First-principles data

MgZr$_{12}$Al$_3$ in P4/mmm, substitutional Pb on the Al site (Pb$_{Al}$) (site 2 of 2), substituted fraction x = 1/6 / r2SCAN meta-GGA / density of states within about 0.4 eV of the Fermi level: 0.876 states/eV per atom